Simulation summary

* manganese mononitride [I4/mmm]: r2SCAN+rVV10 theoretical band gap 0.00 eV